formula; space group; case; functional; remark; result
amorphous In-Ga-Zn oxide (In:Ga:Zn = 10:1:1); -; "O atom (neighbours Zn at 1.88 Å (which has 4 O), In at 2.08 Å (6 O), Zn at 2.11 Å (5 O), In at 2.40 Å (6 O); 2.57 Å from the defect) at interstitial H (charge -1; as H on metal; nearest metals Zn at 1.8 Å, In at 1.9 Å, In at 2.9 Å, In at 3.3 Å and In at 3.4 Å)"; HSE06 on r2SCAN geometries; "such values missed their lab check; a learned potential made the glass; the structure isn't a minimum in HSE06; usually not the lowest form at this charge"; "¹⁷O quadrupolar coupling constant C_Q -1.97 MHz; ηQ 0.51"
gas-phase abstraction Al(CH3CH(CH3)O)(CH3)2 + H -> Al(CH3C(CH3)O)(CH3)2 + H2; -; -; ωB97X-D3(BJ); -; "molar reaction entropy ΔrS at T = 298 K and p = 1 bar 22.0 J/(mol K); zero-point energy correction to the reaction enthalpy -10.3 kJ/mol"
gas-phase dissociative electron attachment e⁻ + GaPhCl2 → GaCl2 + Ph⁻; -; -; CCSD(T)//ωB97X-D3(BJ); not checked against measurements; thermodynamic energy threshold E_thr at 0 K 2.67 eV
product-side complex on the gas-phase ligand-exchange pathway from W(CH3)6 + AlH3 to WH(CH3)5 + AlH2(CH3); -; singlet; PW6B95-D3(BJ)//ωB97X-D3(BJ); not checked against measurements; ΔH_298 with respect to the isolated reactants -184.1 kJ/mol
SiO2 on strained Si0.5Ge0.5(001) lattice-matched in plane to Si; -; "Si atom (bonded to 3 O at 1.62 to 1.65 Å and 1 Si at 2.58 Å; 1.3 Å from the defect's centre; 1.2 Å into the amorphous SiO2 from the interface) at an O vacancy (charge 0; 0.7 Å into the amorphous SiO2 from the interface) in a stack"; HSE06 ΔSCF; "atoms' shifts narrowly missed their lab check; one small model of the interface; the alloy is an ordered stand-in; the frozen core made Si's shifts 12% too large in test molecules; includes this model's interface dipole"; shift in the silicon 2p core-electron binding energy from its mean inside the pristine Si0.5Ge0.5 2.93 eV
a-Ga2O3; -; "O atom (neighbours Ga at 1.82 Å (which has 4 O), Ga at 1.86 Å (4 O), Ga at 2.13 Å (5 O); 3.87 Å from the defect) at an O vacancy holding one H (charge -1; as H on metal; the missing O was bonded to 3 Ga; nearest metals Ga at 1.7 Å, Ga at 1.9 Å, Ga at 2.1 Å, Ga at 3.1 Å and Ga at 3.3 Å)"; HSE06 on r2SCAN geometries; "such values missed their lab check; a learned potential made the glass; metals trap two of the electrons; includes a lasting rearrangement of the glass"; "¹⁷O quadrupolar coupling constant C_Q 4.21 MHz; ηQ 0.83"
the reaction ZrBr4* + SiH3* → ZrBr3* + SiH3Br* on Si-terminated ZrSi2(021) (axes c < a < b); -; -; r2SCAN+rVV10//rev-vdW-DF2; this method puts whole depositions too far uphill; ΔrE for separately adsorbed species 0.88 eV
θ-Al2O3; C2/m; fluorine–hafnium complex (F(O)–Hf(Al)), charge -1, spin 1/2, on the O site with 3 Al at a mean 1.83 Å and the Al site with 6 O at a mean 1.93 Å, about C1 symmetry, nucleus: Al with 6 O at 1.85 to 1.98 Å, 3.15 Å from the atom with the most spin; PBEsol on HSE06 geometries; the isotropic part lacks core polarization; "²⁷Al Fermi contact coupling A_iso 35.6 MHz; ²⁷Al dipolar hyperfine coupling b (A∥ = a_iso + 2b) 1.15 MHz"
[VOF2(OH)2]²⁻ in aqueous solution; -; distorted trigonal bipyramidal, doublet; B3LYP-D4/C-PCM with no outer waters; -; "r(O–H) for the most positive H 0.969 Å; ZPVE 86.3 kJ/mol; vanadium coordination number (CN) 5"
gaseous IrO(Me-amd)(CO); -; Me-amd: N,N'-dimethylacetamidinate; ωB97M-V//ωB97X-D3(BJ); "the singlet is spin-contaminated, so the true gap may be twice this; strong spin-orbit coupling is left out"; singlet–triplet splitting E(S) − E(T) 27.1 kJ/mol
Au substituted at the Mo position in non-crystalline MoN; -; mean over sites; RPBE on r2SCAN geometries; "not checked against measurements; a learned potential made the glass"; substitutional formation energy referenced to bulk Au and bulk Mo 2.99 eV
initially bare GaN(10-10), after adsorbing 12.2 Cl per nm²; -; removal of one surface atom as GaCl3(g), 0.99 nm² cell; rev-vdW-DF2//r2SCAN+rVV10; "not checked against measurements; a rebuilt layer, which a real surface needn't reach; an upper bound"; lowest removal energy found among the sites, with any ligands supplied by the surface 1.61 eV
reaction in water in which the ClO⁻ anion oxidizes the Ge–H bond of the Ge cluster model Ge(GeH3)3-H; -; 3 further explicit waters, etchant at 1 mol/L, one-step oxidation; ωB97M-V/SMD//B3LYP-D4; this method missed its lab check; "ΔGRC relative to isolated reactants (T = 25 °C) 29.2 kJ/mol; Gibbs energy of the transition state relative to the separated reactants (Ge-O forms, H-O forms, Ge-H breaks and O-Cl breaks, 25 °C) 108.9 kJ/mol; Gibbs energy ΔG of the post-reactive complex relative to the reactants at infinite separation (25 °C) -311.7 kJ/mol"
BN; F-43m; vacancy–hydrogen complex (V(B)–H(i)), charge +1, spin 3/2, about C3v symmetry, nucleus: H with 1 N at 1.03 Å, part of the defect, 2.04 Å from the atom with the most spin; PBEsol on HSE06 geometries; "a state with opposed spins is lower; not HSE06's ground state; not a gapped ground state in this method"; "A_iso(¹H) 2.67 MHz; T(¹H) (A∥ = A_iso + 2T) 1.69 MHz; atomic spin population (Voronoi partitioning) 0.052 electrons"
first transition state in the aqueous cleavage of the Si-O bond of Si(C6H5)(OH)2-OSiH3 (a cluster model of a low-k film or a silane's monolayer) by acid hydrolysis with H3O⁺; -; "3 further explicit waters, etchant at 1 mol/L, associative path; at this point: Si-O forms and H transfer"; B3LYP-D4/C-PCM; -; "length of the Si–O bond to the leaving group 1.815 Å; absolute value of the imaginary frequency 491 cm-1; r(Si–O, forming) 2.040 Å; angle θ between the incipient bond and the bond to the leaving group (LG) 175 degrees"
4H-SiC; -; magnesium-for-silicon substitution complexed with a vanadium-for-silicon substitution, 4H polytype, charge -2, spin 1/2, on the quasi-cubic site of Si and the quasi-cubic site of Si, about C1 symmetry, nucleus: C with 2 Si at 1.81 to 1.82 Å, 1 V at 1.85 Å and 1 Mg at 2.11 Å, 1.85 Å from the atom with the most spin; DFT-HSE06; -; "¹³C Fermi contact term a -27.0 MHz; dipolar ¹³C hyperfine coupling constant T (A∥ = a_iso + 2T) -4.55 MHz; atomic spin population (Voronoi partitioning) -0.056 electrons; s-projected spin magnetization within the atom's PAW sphere -0.005 electrons; local p-channel spin population (PAW-sphere projection) -0.041 electrons"
single In atom adsorbed at an A-type, square-microfaceted step of Al(111); -; -; transition-state theory on RPBE with r2SCAN+rVV10's prefactor; "the same calculation in r2SCAN+rVV10 missed its lab check on barriers; the prefactor is assumed, and may be tenfold off"; "exchange rate per path for step descent at 25 °C 3.8e+07 s⁻¹; exchange rate per path for step descent at 100 °C 2.9e+08 s⁻¹; exchange rate per path for step descent at 250 °C 3e+09 s⁻¹; exchange rate per path for step descent at 400 °C 1.1e+10 s⁻¹"
N vacancy with added H near the interface of SiO2 on the polar faces of Al0.25Ga0.75N; -; 1.3 Å into the Al0.25Ga0.75N from interface 1, the metal face, (0001), of Al0.25Ga0.75N against SiO2; DFT-HSE06; "one site in one model; shallow levels aren't counted; the passivant doesn't stay bonded at the defect; includes a wider rearrangement of the stack; the defect moves or rebonds away from this site; its depth differs with its charge"; "charge state with minimum formation energy at the Al0.25Ga0.75N VBM 4 e; favored charge state under n-type-limit conditions, EF = EC of Al0.25Ga0.75N -1 e"
surface-hydroxylated anatase TiO2(001) (4.7 OH_t/nm²); -; "Ti atom (in C6H15O3Ti; bonded to 3 O, and to 2 O of the surface) of the adsorbed product of the step O-H* + Ti(OEt)4 → O-Ti(OEt)3* + EtOH, coverage 0.78 per nm²"; PBEsol ΔSCF on r2SCAN+rVV10 geometries; "its lab check passed, but had no case like this; the real surface's full reconstruction is left out; its calibration, in a metal, may not carry over; the product may have lower forms; less sure for a transition metal in a compound"; Ti 2p3/2 core-level binding energy (CLBE, from the surface's pre-adsorption vacuum level, aligned to one measured peak) 462.53 eV
short-circuited Ir/o-Hf0.5Zr0.5O2/Ir heterostructure (polar Pca2_1 phase, all layers (111)-oriented); -; 6 cation planes thick, ordered alloy, fcc Ir strained to fit the film, abrupt single-domain model, polarization counted from cubic fluorite, with 1/2 O added and 1/2 H added for each outermost cation at its top interface; RPBE on r2SCAN+rVV10 geometries; not checked against measurements; "difference in average electron barrier height of the two interfaces (polarization up minus down) 0.11 eV; energy asymmetry between the polar states, E(Pup) − E(P_down) -0.14 J/m^2"
bare NiAl(110); -; ordered monolayer of the phosphonic acid C4H11O3P (R-PO(OH)2 → RPO3* + H2, R = butyl), 4.33 molecules per nm², 1 per cell; r2SCAN+rVV10 on rev-vdW-DF2 geometries; not checked against measurements; "reaction energy per molecule relative to the uncoated surface and gas-phase molecules (negative = favorable) -2.45 eV; surface work function prior to functionalisation 4.90 eV"
bare InP (110) substrate; -; "N atom (in C6H18N3Sn; bonded to 2 C and Sn, and to In of the surface; one of 2 alike) of reacted Sn(NMe2)4 (split into C6H18N3Sn (on In) and C2H6N (on P)), coverage 0.68 per nm²"; r2SCAN ΔSCF on r2SCAN+rVV10 geometries; "not checked against measurements; other products may be lower"; "N 1s core-electron binding energy shift (ΔCEBE) relative to N attached to 2 C and one Sn in gaseous Sn(N(CH3)2)4 -0.41 eV; N 1s core-level shift in the initial-state approximation, referenced to N bonded to 2 C and Sn in gaseous tetrakis(dimethylamino)tin 1.42 eV; final-state (screening) part of the N 1s shift relative to N bonded to 2 C and Sn in gaseous Sn(NMe2)4 -1.83 eV"
ZrN; Fm-3m; B bound to the Zr vacancy; r2SCAN+rVV10 on rescaled r2SCAN geometries; not checked against measurements; "log₁₀(N_vac/N_host) for a trapped B fraction of 0.5 at T = 100 °C -18.9; log₁₀(N_vac/N_host) for a trapped B fraction of 0.5 at T = 400 °C -10.6; log₁₀(N_vac/N_host) for a trapped B fraction of 0.5 at T = 800 °C -6.7"
rhombohedral BaTiO3; R3m; tungsten-for-barium substitution (W(Ba)); DD-RSH-CAM; "spin-orbit coupling matters here, and is left out; less sure for a partly filled d or f shell"; "(+4/+3) transition level above the valence band 3.40 eV; (+4/+3) transition level below the conduction band 1.79 eV; (+3/+2) triple donor level above the valence band 3.72 eV; (+3/+2) triple donor level below the conduction band 1.47 eV"